- Mg at the Σ9 (114)[1-10] symmetric tilt grain boundary in fcc Cu, one solute atom per 1.08 nm²: r2SCAN meta-GGA (remark: only its sign was checked against measurements) effect of solute on work of separation, per solute atom, Rice-Wang (positive = cohesion-enhancing, negative = embrittling), without solute rearrangement to other surface sites -0.12 eV, change in ideal work of separation per area, solute remaining where cleavage leaves it -0.02 J/m^2
- Mo at the Ir/TaN coincidence phase boundary, (111) plane of Ir against the Ta-terminated (0001) plane of WC-type TaN, one solute per 1.02 nm² of interface, lattice-matched at 16:13 surface cells with a 13.9° twist, mismatch strain of 2.7% and 2.7% taken up by TaN: DFT (PBEsol) (remark: the same calculation in r2SCAN missed its lab check; an idealized interface, with no sites tried inside the TaN; the conductor would break within itself first) change in ideal work of separation per segregant atom, Rice-Wang thermodynamic model, segregant on the Ir fracture surface (negative if embrittling) -0.33 eV
- sulfur substituted on a Ti site at the CSL interface between C54-type TiSi<sub>2</sub>(001) and N-terminated wurtzite AlN(000-1), one solute atom in 0.79 nm², cells matched 4:9 at the surfaces, in-plane twist 0.1°, AlN strains 2.5% and 1.9%, abc setting ordered shortest to longest: RPBE (remark: the same calculation in r2SCAN missed its lab check; an idealized interface, with no sites tried inside the AlN; may depend strongly on the coverage; the conductor would break within itself first; the fracture surfaces are metastable) ΔW<sub>sep</sub> per solute atom (Rice-Wang), solute on the TiSi<sub>2</sub> fracture surface, negative for embrittlement -2.96 eV
- Br at the bcc Mo Σ5 (310)[001] symmetric tilt GB, one impurity atom per 0.78 nm²: DFT (PBEsol) (remark: only its sign in r2SCAN was checked against measurements) effect of solute on work of separation, per solute atom, Rice-Wang (positive = cohesion-enhancing, negative = embrittling), without solute rearrangement to other surface sites -4.27 eV